| crystal | space group | case | theory | remark | result |
|---|---|---|---|---|---|
| HfN | Fm-3m | Pt migration by the interstitial mechanism | PBEsol on r²SCAN geometries | not checked against measurements | migration barrier (in all three dimensions) 2.15 eV; solution energy at the highest saddle (against bulk Pt) 11.19 eV; energy of the true interstitial above the lowest form, where it takes a host atom's site 1.66 eV; migration barrier as a true interstitial, never resting on a host atom's site 0.49 eV |
| Si atom adsorbed on the Si termination of CrB-type ZrSi(010) | - | unreconstructed surface, lowest-energy termination | RPBE | the same calculation in r2SCAN missed its lab check on pure metals' adatoms | migration barrier (along [001]) 0.90 eV; activation energy of diffusion, formation plus migration (along [001], stoichiometric crystal at 300 °C) 1.36 eV; migration barrier (across [001]) 0.90 eV; activation energy of diffusion, formation plus migration (across [001], stoichiometric crystal at 300 °C) 1.36 eV |
| BN | F-43m | Co migration by the interstitial mechanism, path: the lowest for long-range travel, charge 0 | DFT-PBEsol | not checked against measurements | migration barrier 0.75 eV |
| wurtzite gallium nitride | P6₃mc | F–vacancy pair moving on the N sublattice, path: the lowest for long-range travel within one plane, charge +3 | DFT-r2SCAN | the pair may not be bound; not checked against measurements | migration barrier 3.35 eV |
| Al3Sc | Pm-3m | Si migration by the vacancy mechanism, on Al's site, paired with a vacancy of Al | DFT-r2SCAN | not checked against measurements; activation energies built on it missed their lab check | migration barrier (in all three dimensions) 1.19 eV; top of the highest hop in which the guest moves (above the lowest guest-vacancy pair) 1.05 eV |
| copper(I) oxide (Cu₂O) | Pn3̄m | Li diffusing interstitially, path: the lowest for long-range travel, charge +1 | DFT-r2SCAN | not checked against measurements | migration barrier 0.08 eV; migration volume (positive if pressure raises the barrier) 3.9 Å³; slope of the migration barrier with tensile biaxial strain in the (001) plane (minimum over orientations) -21 meV/%; slope of the migration barrier with tensile biaxial strain in the (001) plane (maximum over orientations) 10 meV/%; slope of the migration barrier with tensile strain under uniaxial stress along [110] (minimum over orientations) -29 meV/%; slope of the migration barrier with tensile strain under uniaxial stress along [110] (maximum over orientations) 20 meV/% |
| tungsten (W) | Im3̄m | Al diffusion by exchange with a vacancy, occupying the W lattice site, associated with a missing W atom | optB86b-vdW on r²SCAN geometries | not checked against measurements | migration barrier (in all three dimensions) 1.93 eV; top of the highest hop in which the guest moves (above the lowest guest-vacancy pair) 0.54 eV; solute-vacancy binding energy (positive if they attract) 0.18 eV |
| MoSi2 | I4/mmm | Ge migration by the vacancy mechanism, on Si's site, paired with a vacancy of Si | RPBE on r²SCAN geometries | not checked against measurements; activation energies built on it missed their lab check | migration barrier (within the (001) plane) 0.66 eV; upper bound on the migration barrier (in all three dimensions) 1.33 eV; top of the highest hop in which the guest moves (above the lowest guest-vacancy pair) 0.40 eV |